- NdAl3(BO3)4 (R32): DFT (r2SCAN) G 86.7 GPa, Young's modulus E 227 GPa, Poisson's coefficient ν 0.31, density 4.15 g/cc, bulk modulus (K) 191 GPa, A_U 0.67 [experiment: density = 4.15 g/cm³ (huntite, from lattice constants)]
- VCaLi3N3 (R-3, rhombohedral): DFT (r2SCAN) average QTAIM charge of Li 0.86 e, average QTAIM charge of Ca 1.50 e, average QTAIM charge of V 1.48 e, average QTAIM charge of N -1.85 e
- Ni2La3BaO8 (Amm2, orthorhombic): r2SCAN+U calculated min. direct gap 0.57 eV
- CaCr4P4O16 (P1, triclinic): r2SCAN+U shifted to the HSE06 gap refractive index n for 589 nm light polarised nearly perpendicular to (010) 1.79, real part of the refractive index at 589 nm with the electric field 14° off the a axis 1.82, refractive index (589 nm, 7° from c) 1.87